crystal & symmetry & case & functional & remark & migration energy in the (001) plane [eV] & upper bound on the migration barrier for three-dimensional diffusion [eV] \\
\hline
VN & P-6m2 & vacancy-mediated palladium diffusion, on the V sublattice, in a pair with one V vacancy & r²SCAN & not checked against measurements; a structure wasn't relaxed in its final electronic state; activation energies built on it missed their lab check & 3.09 & 3.14 \\